Calculated properties

Compound, Symmetry, Functional, Resistivity times mean free path along worst axis [×10⁻¹⁶ Ω m²]
Y3Pt4Ga7, "C2/m, monoclinic", DFT (r2SCAN), 35.3